DFT results

With harmonic transition-state theory on RPBE//rev-vdW-DF2, we obtain for the reaction Ta(NH2)Br* + H* → Ta(NH2)* + HBr* on N-terminated ε-TaN(10-11) (remark: probably too high; no saddle, and the path may rise further) a log10 of the forward rate constant in s⁻¹ at 200 °C, per site at unit coverages of -20.3, a log10 of the forward rate constant in s⁻¹ at 300 °C, per site at unit coverages of -14.1, a log10 of the forward rate constant in s⁻¹ at 400 °C, per site at unit coverages of -9.8 and a log10 k$_b$ (s⁻¹ per site, unit coverages) at 300 °C of 11.7.
With optB88-vdW//r²SCAN+rVV10, we obtain for the reaction [C6H13S]* + Mo(CO)6 → [C6H13S]Mo(CO)5* + CO at a full inhibitor layer of hexanethiol (bound by HexSH + OH* → C6H13S* + H2O; 4.5 per nm²) on amorphous Al2O3 with 7.2 OH per nm² (1.11 nm² cell) (remark: not checked against measurements; one patch of a glass that a learned potential made; the slab has a lower form) a reaction energy with the products still adsorbed, referenced to the separated reactants of 1.10 eV and a reaction energy to the fully separated products, referenced to the separated reactants of 1.11 eV.